First-principles data

We ran r2SCAN on MnFe3N5 (No. 156) (remark: the magnetic order is undecided) and found that its maximum local magnetic moment is 2.58 μ_B, its net magnetization is 0.38 T, its modulus of the electron spin polarization P(EF) is 47 % and its energy advantage of parallel spin alignment over the best alternative arrangement is 0.0 meV per magnetic atom.